First-principles data

Y adatom on a free-standing 1T-PtS2 monolayer with a nearest-neighbour S divacancy across the layer, one vacancy in the top and one in the bottom face
functional: HSE06+rVV10 on r2SCAN+rVV10 geometries
remark: the same calculation in r2SCAN+rVV10 missed its lab check; the empty opening is metastable
transition-state energy relative to the isolated atom, for passage through the sheet: -6.09 eV
relative energy of the pass-through transition state (zero: adatom on pristine sheet): -1.10 eV

free-standing monolayer 1H-MoS2 at 4% biaxial tension with two S vacancies, one in each face and as close as possible, plus one adsorbed Pt atom
functional: r2SCAN+rVV10
remark: this method missed its lab check; may not be converged
transition-state energy relative to the isolated atom, for passage through the sheet: -5.69 eV
transition-state energy of through-layer migration, bulk platinum as reference: 0.42 eV
relative energy of the pass-through transition state (zero: adatom on pristine sheet): -2.29 eV

one F atom on freestanding h-BN monolayer with a 6-atom vacancy cluster (one hexagon)
functional: HSE06-D3(BJ) on r2SCAN+rVV10 geometries
remark: r2SCAN+rVV10 missed the one such barrier measured; the top is no saddle, but the path's highest minimum; partly strain, at r2SCAN+rVV10's lattice constant
energy of the penetration transition state with respect to the isolated atom: -5.17 eV
energy at the penetration saddle point, ½ F2 reference: -4.41 eV
E_TS for crossing the sheet vs an adatom on the pristine sheet: -4.08 eV

Cd single atom on pristine 1T-phase PtS2 monolayer, free-standing
functional: RPBE on r2SCAN+rVV10 geometries
remark: the same calculation in r2SCAN+rVV10 missed its lab check; may not be converged; the highest hop lies on one face, not in the crossing
transition-state energy relative to the isolated atom, for passage through the sheet: 3.22 eV

Hf adatom on a free-standing 1T-HfS2 monolayer with a nearest-neighbour S divacancy across the layer, one vacancy in the top and one in the bottom face
functional: r2SCAN+rVV10
remark: this method missed its lab check
transition-state energy relative to the isolated atom, for passage through the sheet: -3.64 eV
transition-state energy of through-layer migration, bulk hafnium as reference: 3.05 eV
relative energy of the pass-through transition state (zero: adatom on pristine sheet): 1.13 eV

single Sc atom on freestanding monolayer 1H-MoTe2 with an O_Te substitutional defect in the upper face
functional: r2SCAN+rVV10
remark: this method missed its lab check; the highest hop lies on one face, not in the crossing
transition-state energy relative to the isolated atom, for passage through the sheet: -1.53 eV
transition-state energy of through-layer migration, bulk scandium as reference: 2.67 eV
relative energy of the pass-through transition state (zero: adatom on pristine sheet): 0.33 eV

one S atom on a free-standing hexagonal BN monolayer with one N atom and its three nearest neighbours removed and the 6 atoms at the pore edge replaced by O
functional: r2SCAN+rVV10
remark: r2SCAN+rVV10 missed the one such barrier measured; a lower path may be missing
energy of the penetration transition state with respect to the isolated atom: 0.65 eV
E_TS for crossing the sheet vs an adatom on the pristine sheet: 1.39 eV

single Cs atom on free-standing monolayer 1H-WSe2 with a V_WSe3 vacancy complex (one W and three neighbouring Se, cut from the upper face)
functional: RPBE on r2SCAN+rVV10 geometries
remark: the same calculation in r2SCAN+rVV10 missed its lab check; the saddle is unconfirmed
transition-state energy relative to the isolated atom, for passage through the sheet: 2.14 eV
relative energy of the pass-through transition state (zero: adatom on pristine sheet): 2.77 eV